First-principles data

crystal, space group, system, expt., theory, remark, electron work function [eV]
(001) tetragonal ZrTa₂C₃ surface, I4/mmm, 20.3 Å slab, -, PBEsol, -, 3.77
Zn3In, -, "(001) film, about 8 Å thick", -, HSE12s, -, 4.34
SrAg5In, -, "(100) film, about 7 Å thick, with Au for the outermost Ag", -, r2SCAN, -, 4.25
Ti₂NbGe₆, -, "film, in (001) orientation,, ~14 Å slab cut parallel to {0001} of the hexagonal parent structure, with Hf occupying the outermost Ti sites", -, optB88-vdW, -, 3.85
(001) monoclinic Rh₄Co surface, C2/m, 16.8 Å slab, -, PBEsol, -, 5.04
(0001) hexagonal Nb₃Se₄ surface, P6₃/m, 3.4 Å slab, -, r2SCAN, -, 4.50
RuCo3Ni3, R3m, "(11-20) surface, 3.8 Å film", -, r2SCAN, doubtful, 4.21
(101̄0) hexagonal niobium surface, P6₃/mmc, 9.4 Å slab, "Nb (bcc, Im-3m): work function 4.01 eV", HSE06, -, 3.90
(001) monoclinic Ti₃V₂N₄ surface, C2/m, 6.2 Å slab, -, PBEsol, -, 3.79
PdNi5, P-62m, "(10-10) surface, 15.1 Å film", -, LDA, -, 4.47
(110) tetragonal V₄Mo₅ surface, I4/mmm, 12.9 Å slab, -, HSE06, -, 4.69
BaRh2Sb, R-3m, "(10-10) surface, 6.5 Å film", -, r2SCAN+rVV10, -, 3.64
(001) monoclinic TaNbN surface, P2₁/m, 10.8 Å slab, -, LDA, -, 3.94
(100) tetragonal SrAu₂Al₂ surface, P4/nmm, 8.9 Å slab, -, r2SCAN+SOC, -, 3.70
(001) orthorhombic Ti₅VIr₆ surface, Immm, 12.1 Å slab, -, r2SCAN, -, 4.59
Mn₂Ga₂Si, -, "film, in (0001) orientation,, thickness ≈ 10 Å, indices referred to the ordered cell", -, r2SCAN, -, 4.40
(100) alpha-TiAu surface, -, 9.9 Å slab, -, LDA, -, 4.11
BaIrGa2, R-3m, "(11-20) surface, 12.8 Å film", -, r2SCAN+SOC, -, 3.12
Ba4AsP, P4/mmm, "(101) surface, 13.2 Å film", -, HSE06, -, 2.03
(112̄0) trigonal Li₂UN₂ surface, P3̄m1, 5.2 Å slab, -, PBEsol, -, 3.01
molybdenum ditelluride, -, "vanadium dopant on a molybdenum site in a sheet, site fraction 1/12", -, r2SCAN, -, 5.09
(110) tetragonal Hf₂PdAu₃ surface, P4mm, 4.9 Å slab, -, PBEsol, -, 4.60
PdAgS4, P2/c, "(010) surface, 11.6 Å film", -, vdW-DF-cx, -, 5.18
NbGe, P213, "(001) surface, 15.3 Å film", -, HISS, -, 4.14
(0001) hexagonal ScZr₃In₃ surface, P6₃/m, 9.8 Å slab, -, r2SCAN, -, 4.01
(010) orthorhombic zirconium monogermanide surface, Cmcm, 10.1 Å slab, -, PBEsol, -, 3.45
(112̄0) hexagonal SrPtAs surface, P6̄m2, 8.5 Å slab, -, PBEsol, -, 3.66
W4Mo3, C2/m, "(001) surface, 10.4 Å film", -, r2SCAN, -, 4.09
(110) tetragonal Ca₅Mg₄Al surface, P4/mmm, 8.2 Å slab, -, LDA, -, 3.16
ScPt₂In, -, "film, in (110) orientation,, approx. thickness 9 Å, Ga instead of the outermost In", -, MS0, -, 4.18
(010) orthorhombic WPt₅ surface, Cmmm, 5.9 Å slab, -, HSE12s, -, 5.01
(110) cubic HfZrRuCo surface, F4̄3m, 9.0 Å slab, -, LDA, -, 3.94